Calculated properties

Compound; Symmetry; System; Functional; Remark; Highest Γ-point phonon frequency [1/cm]; experimental value
Zr4TiCrN6; C2/m; -; MACE-MPA-0 (machine-learned potential); without LO-TO splitting; 864; -
CoLa2C2; I4/mmm, no. 139; -; MACE-MPA-0 (machine-learned potential); without LO-TO splitting; 613; -
LiIBr2; P63/mmc; -; WC; without LO-TO splitting; 271; -
BaAgLiSe2; Cmme, no. 67; -; PBEsol; without LO-TO splitting; 546; -
AgW3; Fm-3m, no. 225; -; LDA; without LO-TO splitting; 168; -
V5Pd7; C2/m, no. 12; -; PET-OMat-S (machine-learned potential); without LO-TO splitting; 244; -
hexagonal hafnium diboride; -; uniaxial strain ε = +1% along [0001]; r2SCAN; without LO-TO splitting; 821; -
LaPdIn; P-6m2, no. 187; -; PBEsol; without LO-TO splitting; 171; -
V3Pb; Cmcm; -; HSE06; without LO-TO splitting; 306; -
Cr4CoGaS8; F-43m, no. 216; -; MACE-MPA-0 (machine-learned potential); without LO-TO splitting; 328; -
germanium-IV; -; -; GFN1-xTB (tight binding); without LO-TO splitting; 229; Ge (diamond, Fd-3m): highest zone-centre phonon = 300.6 cm⁻¹ (Raman)
BiSb5Te9; P3m1, no. 156; -; rVV10; without LO-TO splitting; 156; -
B5N2P2Sb; R3m; -; SevenNet-0 (machine-learned potential); "doubtful: it relaxed to a cell whose proportions differ from the given one's by over 8%; without LO-TO splitting"; 1362; -
AlGa4NSb4; R3m, no. 160; -; PET-OMAD-S (machine-learned potential); without LO-TO splitting; 572; -
HfMoNb; I4mm; -; PET-OMAD-S (machine-learned potential); without LO-TO splitting; 229; -
Mg4La4CdAg3In4; P-43m; -; PBEsol; without LO-TO splitting; 194; -
TiCuNiGa; F-43m, no. 216; -; PET-OMat-S (machine-learned potential); without LO-TO splitting; 253; -
YAuPb; P6_3/mmc, no. 194; -; HSE12s+SOC; without LO-TO splitting; 176; -
C5H7N11O6; P-1, no. 2; P = 2 GPa; r2SCAN+D3(BJ); without LO-TO splitting; 3524; -
GdLi2Au3; P4/mmm, no. 123; -; PBEsol; without LO-TO splitting; 380; -
Si2H2Cl4; P21/c; at 4 GPa; rVV10; without LO-TO splitting; 2285; -
Sr2SH2; P-3m1, no. 164; -; PBEsol; without LO-TO splitting; 871; -
Hf7Rh6; R-3m, no. 166; -; MACE-MPA-0 (machine-learned potential); without LO-TO splitting; 225; -
Zr3Pt2NiGe3; P3m1, no. 156; -; PET-OMat-S+D3(BJ) (machine-learned potential); without LO-TO splitting; 266; -
Sc2H2FBr3; P3m1, no. 156; -; PET-MAD-S 1.6+D3(BJ) (machine-learned potential); without LO-TO splitting; 1195; -
HfAgZn2; Fm-3m, no. 225; -; PBEsol; without LO-TO splitting; 189; -
PbLaAlS4; P2_1/m, no. 11; -; PET-MAD-S 1.6 (machine-learned potential); without LO-TO splitting; 478; -
C3H6Cl6Si3; P-1, no. 2; -; r2SCAN+D3(BJ); without LO-TO splitting; 3104; -
Hf3VNi4; P4/mmm, no. 123; -; PBEsol; without LO-TO splitting; 233; -
RbKNaP; P6_3mc, no. 186; -; SevenNet-l3i5 (machine-learned potential); without LO-TO splitting; 175; -
HfSeI2; R3m, no. 160; -; MACE-MPA-0 (machine-learned potential); without LO-TO splitting; 296; -
CuBGeS4; I-4, no. 82; -; PET-MAD-S 1.6 (machine-learned potential); without LO-TO splitting; 630; -